monoclinic Sn<sub>8</sub>Ge<sub>4</sub>PbSi<sub>3</sub> (space group No. 6) / GGA-PBEsol / average volume per atom: 29 Å³ per atom
tetragonal HgP<sub>2</sub> (space group No. 96) / GGA-PBEsol / average volume per atom: 23 Å³ per atom